First-principles data

Crystal & Symmetry & Method & Result \\
\hline
La2Pd5Si & I4mm & DFT-r2SCAN & electrons per atom (filled shells, Si 3p) 3.0; band centre from the Fermi level (filled shells, Si 3p) -3.19 eV \\
YSc2Al9 & P4/mmm & DFT-r2SCAN & electrons per atom (filled shells, Y 4d) 2.8; band centre from the Fermi level (filled shells, Y 4d) -2.54 eV; electrons per atom (filled shells, Sc 3d) 2.2; band centre from the Fermi level (filled shells, Sc 3d) -2.10 eV; electrons per atom (filled shells, Al 3p) 2.1; band centre from the Fermi level (filled shells, Al 3p) -3.51 eV \\
ThZrF8 & P21/c & DFT-r2SCAN & electrons per atom (filled shells, F 2p) 5.5; band centre from the valence band top (filled shells, F 2p) -1.63 eV \\
calcium dihydrogen phosphate & P-1 & DFT-r2SCAN & electrons per atom (filled shells, H 1s) 0.4; band centre from the valence band top (filled shells, H 1s) -7.54 eV; electrons per atom (filled shells, P 3p) 1.1; band centre from the valence band top (filled shells, P 3p) -5.21 eV; electrons per atom (filled shells, O 2p) 5.0; band centre from the valence band top (filled shells, O 2p) -3.00 eV \\
VWIr3 & P-1 & DFT-r2SCAN & electrons per atom (filled shells, V 3d) 3.8; band centre from the Fermi level (filled shells, V 3d) -2.21 eV; electrons per atom (filled shells, W 5d) 4.9; band centre from the Fermi level (filled shells, W 5d) -3.41 eV; electrons per atom (filled shells, Ir 5d) 7.9; band centre from the Fermi level (filled shells, Ir 5d) -3.67 eV \\
Fe2RhCu & Cmmm & DFT-r2SCAN & electrons per atom (filled shells, Fe 3d) 6.6; band centre from the Fermi level (filled shells, Fe 3d) -3.17 eV; electrons per atom (filled shells, Rh 4d) 8.4; band centre from the Fermi level (filled shells, Rh 4d) -2.96 eV; electrons per atom (filled shells, Cu 3d) 9.7; band centre from the Fermi level (filled shells, Cu 3d) -3.17 eV \\
KB5O7(OH)2·H2O & P21/c & r2SCAN+rVV10 & electrons per atom (filled shells, K 3p) 6.0; band centre from the valence band top (filled shells, K 3p) -10.18 eV; electrons per atom (filled shells, H 1s) 0.4; band centre from the valence band top (filled shells, H 1s) -5.93 eV; electrons per atom (filled shells, B 2p) 1.1; band centre from the valence band top (filled shells, B 2p) -4.65 eV \\
BaIn2Sn & P21/m & DFT-r2SCAN & electrons per atom (filled shells, Sn 5s) 1.4; band centre from the Fermi level (filled shells, Sn 5s) -7.62 eV; electrons per atom (filled shells, Sn 5p) 3.0; band centre from the Fermi level (filled shells, Sn 5p) -2.89 eV \\
La2ScIr4Si3 & P-4m2 & DFT-r2SCAN & electrons per atom (filled shells, Ir 5d) 8.1; band centre from the Fermi level (filled shells, Ir 5d) -3.16 eV; electrons per atom (filled shells, Si 3p) 2.8; band centre from the Fermi level (filled shells, Si 3p) -3.94 eV \\
Cs4Cr2S5 & P-1 & r2SCAN+rVV10 & electrons per atom (filled shells, Cs 5p) 6.0; band centre from the valence band top (filled shells, Cs 5p) -8.99 eV; electrons per atom (filled shells, Cr 3d) 4.8; band centre from the valence band top (filled shells, Cr 3d) -2.42 eV; electrons per atom (filled shells, S 3p) 5.0; band centre from the valence band top (filled shells, S 3p) -2.78 eV \\
AlAm2TaO6 & I4/m & DFT-r2SCAN & electrons per atom (filled shells, Ta 5d) 2.5; band centre from the valence band top (filled shells, Ta 5d) -7.19 eV; electrons per atom (filled shells, O 2p) 4.9; band centre from the valence band top (filled shells, O 2p) -6.17 eV \\
TbMn6Sn6 & P6/mmm & DFT-r2SCAN & electrons per atom (filled shells, Sn 5p) 3.0; band centre from the Fermi level (filled shells, Sn 5p) -3.25 eV \\